Crystal & Symmetry & System & Method & Remark & Result \\
\hline
clean C54-TiSi$_{2}$(001) surface & - & full inhibitor layer of butanal (bound by butanal → C4H7O* + H*), surface cell area 1.57 nm², 3.8 molecules nm⁻² & r2SCAN+rVV10 & the slab has a lower form & work function 3.72 eV \\
hydrogen-terminated silicon (111) with one hydrogen atom on every surface atom & - & band of the C-H stretch of CH2 bonded to C and N (the lower in wavenumber of 2 such; 3 modes per cell) at the reacting site after the step Si-H* + Hf(NEtMe)4 → Si-Hf(NEtMe)3* + HNEtMe, lateral cell size 1.2 nm² & r2SCAN+rVV10 & not checked against measurements; this method's intensities are noisy on Si and Ge, and weak ones by twofold or more; the product may have lower forms & IR intensity per cell from the dynamic dipole normal to the surface 130 km/mol \\
W-site Cr paired with a neighbouring Se vacancy in free-standing ML 2H-WSe$_{2}$ & - & - & rev-vdW-DF2 & its spin or shape changed in this method; not checked against measurements & pairing energy for neutral defects (positive means attraction) -0.05 eV \\
zincblende GaP & #216 & missing Ga atom (v$_{\mathrm{Ga}}$), charge -1, spin 1, about C3v symmetry, nucleus: Ga with 4 P at 2.36 to 2.37 Å, 4.61 Å from the atom with the most spin, mean of 3 alike & r2SCAN on HSE06 geometries & the isotropic part lacks core polarization; in a test radical the isotropic part was over 25% off the all-electron value & isotropic hyperfine parameter a(⁶⁹Ga) -5.67 MHz; dipolar hyperfine coupling T(⁶⁹Ga) (A∥ = A$_{iso}$ + 2T) -0.19 MHz \\
amorphous Al$_{2}$O$_{3}$ film surface with an areal OH density of 7.2/nm² & - & MoCl5 adsorbed on a full inhibitor layer of (dimethylamino)trimethylsilane (bound by SiMe3(NMe2) + H* → SiC3H9* + C2H7N; 2.7 per nm²), less one molecule per cell,, lateral cell area: 1.11 nm² & r2SCAN+rVV10 & not checked against measurements; one patch of a glass that a learned potential made; the slab has a lower form & adsorption energy of the intact molecule, negative when bound -1.44 eV \\
SnO$_{2}$ (P42/mnm) with a substitutional tantalum concentration of 1.1×10²¹ cm⁻³ (4.17% of the tin positions) & - & host at its undoped r2SCAN lattice constants, with an ordered array of neutral impurities & r2SCAN & not checked against measurements & change in the Fermi level's height above the CBM on including SOC (rigid bands of the undoped host filled with as many electrons) -0.001 eV \\
tetragonal PbTiO$_{3}$ & - & Ru in an interstitial position (Ru$_{\mathrm{i}}$), growth conditions chosen to minimise the dopant's formation energy, Ru chemical potential 0 eV referenced to the element & r2SCAN with HSE06 band edges & a lower state may be missing; an unsure finite-size correction; not checked against measurements & formation energy at the VBM for charge state +6 -1.45 eV; formation energy at the VBM for charge state +5 -1.48 eV; formation energy at the VBM for charge state +4 -1.49 eV \\
EtOH adsorbed on amorphous Si3N4 with 4.3 NH2 and 4.3 NH per nm² & - & 0.86 intact molecules per nm² & rev-vdW-DF2//r2SCAN+rVV10 & not checked against measurements; one small patch, and a learned potential made the glass; the surface is metastable, as it has a lower form & adsorbate binding energy E$_{b}$ (more negative = stronger binding) -0.78 eV \\
2H-MoS$_{2}$ & - & defect pair of H in an interstitial position and O at the S position (H$_{\mathrm{i}}$–O$_{\mathrm{S}}$), 2H polytype, experimental lattice constants, charge state +1 & r2SCAN & - & Mo Bader charge (mean of 3 atoms, 2.5 Å from defect centre) 1.33 e; S Bader charge (mean of 6 atoms, 3.1 Å from defect centre) -0.63 e; QTAIM charge of a single S atom 3.2 Å away from the defect centre -0.61 e; S Bader charge (mean of 3 atoms, 3.5 Å from defect centre) -0.66 e; QTAIM charge of a single Mo atom 4.0 Å away from the defect centre 1.26 e; S Bader charge (mean of 5 atoms, 4.5 Å from defect centre) -0.61 e \\
Y–Ga co-doped polar o-phase ZrO$_{2}$ (Pca2_1) with Y on 6.25% and Ga on 6.25% of cation sites, compensated by vacancies on 3.12% of O sites & - & 0 GPa, Zr$_{28}$Y$_{2}$Ga$_{2}$O$_{62}$ quasirandom supercell, single configuration & r2SCAN+rVV10 & - & effective coordination number (ECN) of Y 6.8; mean interatomic distance from Y to its bonded neighbors 2.282 Å; effective coordination number (ECN) of Zr 6.5; mean interatomic distance from Zr to its bonded neighbors 2.136 Å; effective coordination number (ECN) of Ga 5.0; mean interatomic distance from Ga to its bonded neighbors 1.969 Å \\
amorphous form of In$_{2}$O$_{3}$ & - & O atom (bonded to 3 In at 2.08 to 2.18 Å), pristine, quenched model 2 & HSE06 on r2SCAN geometries & such values missed their lab check; a learned potential made the glass & ¹⁷O C_Q 3.11 MHz \\
α-Ga2O3 & R-3c & B on Ga's site, neutral, B relaxed off the site & HSE06 & - & smallest eigenvalue of the on-site force-constant matrix of B 15.5 eV/Å²; B self-force constant in the principal direction of intermediate stiffness 41.9 eV/Å²; largest eigenvalue of the on-site force-constant matrix of B 41.9 eV/Å² \\
bare Ge(100), with buckled dimers (p(2×2)) & - & surface Ge atom (bonded to 3 Ge, and to Si of the adsorbate; 0.5 Å below the adsorbate-free surface's top heavy atom) beside reacted SiCl4 (split into Cl3Si (on Ge) and Cl (on Ge)), coverage 0.78 per nm² & PBEsol ΔSCF on r2SCAN+rVV10 geometries & its lab check passed, but had no case like this; a 3p hole stands in for the 3d one; other products may be lower & E$_{B}$(Ge 3d5/2) (adsorbate-free surface E$_{vac}$ = 0, calibrated to one experimental line) 33.93 eV; XPS chemical shift of Ge 3d5/2 from the substrate component 0.10 eV \\
Nb & Im-3m & Co on Nb's site next to a vacancy of Nb, in the lowest form on its migration path & RPBE & the same calculation in PBEsol missed its lab check & lowest principal elastic dipole moment (positive sign: defect expands the lattice) -17.1 eV; median of the three elastic dipole tensor eigenvalues (positive when the crystal tends to expand) -17.1 eV; largest principal value of the elastic dipole tensor (positive for lattice expansion) -15.4 eV \\
W(110) with 3.5 F per nm² on its terrace & - & etch step *WOF2 + *F → WOF3(g) (the W is an adatom, and takes F from the terrace), 1.13 nm² cell & rev-vdW-DF2//r2SCAN+rVV10 & not checked against measurements & reaction energy with the adsorbed products as the final state -0.06 eV; ΔE$_{reaction}$ (product adsorbed, most stable form found) -0.20 eV \\
N occupying the oxygen site in underdense a-InGaZnO$_{4}$ (ρ = 5.53 g cm⁻³) & - & oxygen position formerly bound to one gallium (1.88 Å) and three zinc atoms (1.96, 2.03, 2.12 Å) & DD-PBE0 & a learned potential made the glass; not checked against measurements, and a related check on crystals missed; a single hole may be bound too weakly; one site in one model; includes a lasting rearrangement of the glass & donor ionization energy (1+/0) 0.81 eV; transition level ε(0/1−) measured down from the CBM 1.58 eV; transition level ε(1+/0) measured from the VBM 2.65 eV; acceptor ionization energy (0/1−) 1.88 eV \\
clean (0001) surface of ruthenium & - & surface Ru atom (bonded to 9 Ru, and to N of the adsorbate; 0.1 Å above the adsorbate-free surface's top heavy atom) beside intact adsorbed HNMe2, at a coverage of 0.99/nm² & RPBE ΔSCF on r2SCAN+rVV10 geometries & its lab check passed, but had no case like this & Fermi-referenced Ru 3d5/2 XPS binding energy calibrated to a single measured peak 279.83 eV; XPS chemical shift of Ru 3d5/2 from the substrate component -0.17 eV \\
unsupported 2-cation-layer ZrO$_{2}$ (111) slab cleaved from the centrosymmetric orthorhombic Pbcn phase & - & indexing cell: 5.0 × 5.6 × 5.2 Å, adsorbates: none & r2SCAN+rVV10 & not checked against measurements; the Pbcn crystal isn't quite a minimum; it may have no barrier to the lower form; only metastable & mean d(M–O_2c) at the surface 1.99 Å; Bader partial charge averaged over surface oxygen atoms bridging 2 cations -1.27 e; mean d(M–O_3c) at the surface 2.14 Å; Bader partial charge averaged over surface oxygen atoms bridging 3 cations -1.35 e \\
O-adatom defect on free-standing monolayer SnSe in the puckered phase & - & - & r2SCAN+rVV10 + spin-orbit coupling & the same atoms are lower as another defect; an unsure charge correction; such values missed their lab check & transition level ε(0/2−) measured from the VBM 0.79 eV; transition level ε(0/2−) measured down from the CBM 0.51 eV; Fermi-level position of the 0/-2 charge-state transition, with the vacuum level as zero -3.86 eV \\
gas-phase dissociative ionization e⁻ + Hacac → acac + H⁺ + 2 e⁻ & - & parent molecule: acetylacetone (enol), acac: the neutral radical of the acetylacetonato ligand & B2GP-PLYP-D3(BJ)//ωB97X-D3(BJ) & this method's mean absolute error is over its lab check's limit & thermochemical threshold at 0 K 17.63 eV \\
Pca2_1 HfO$_{2}$ (100) slab in vacuum (6 cation layers) & - & polar axis ∥ c, double-sided HF adsorption at 1 per 25 Å² per face & HSE06 on r2SCAN+rVV10 geometries & not checked against measurements; sensitive to the arrangement of H & unsigned vacuum potential jump ΔV$_{vac}$ between opposite faces 0.00 eV; Δ(E$_{vac}$ − E$_{VBM}$) relative to the bare film (bulk VBM, mean of the two faces) 0.06 eV \\
otherwise clean Si$_{0.5}$Ge$_{0.5}$(001)-2×1 with its in-plane lattice constant fixed to that of Si (strain −2.0%) & - & reaction Cl* + H* → HCl(g) (recombinative desorption) at the two atoms of one dimer (Si-Cl and Ge-H), 2.36 nm² slab cell & r2SCAN+rVV10 & one random arrangement of the alloy & ZPE contribution to the reaction energy, taken to the separated products -0.07 eV \\
titanium aluminum nitride TiAlN$_{2}$ & #141 & Co diffusion via vacancies, alloy with ordered site occupancy, diffusing atom at a N lattice site, forming a pair with a missing N atom & PBEsol on r2SCAN geometries & the same calculation in r2SCAN missed its lab check; a lower path may be missing & activation energy of diffusion at a fixed vacancy concentration 2.37 eV \\
wurtzite GaN & P63mc & interstitial N, charge -1, Cs symmetry, atom: the defect's N, with 1 N and 3 Ga as neighbours & r2SCAN & - & maximum eigenvalue of the atom's 3×3 on-site Hessian block (all other atoms frozen) 34.1 eV/Å²; middle eigenvalue of the on-site force-constant matrix with all other atoms held fixed 31.5 eV/Å²; on-site force constant along the softest direction (all other atoms fixed) 8.32 eV/Å² \\